Calculated properties

Crystal	System	Functional	Remark	Ga 2p binding energy relative to the average for gallium in the defect-free film [eV]
a-InGaZnO4 at a low density of 5.24 g/cm³	Ga atom (neighbours O at 1.84, 1.85, 1.90 and 1.91 Å; nearest metal Zn at 3.07 Å; 2.88 Å from the defect) at interstitial H (charge +1; as a hydroxyl; nearest metals In at 2.4 Å, In at 2.6 Å, Ga at 2.9 Å, Ga at 3.0 Å and Zn at 3.2 Å)	r2SCAN ΔSCF	not checked against measurements; a learned potential made the glass; without the cell's charged background, about 0.2 eV higher per unit of positive charge	0.07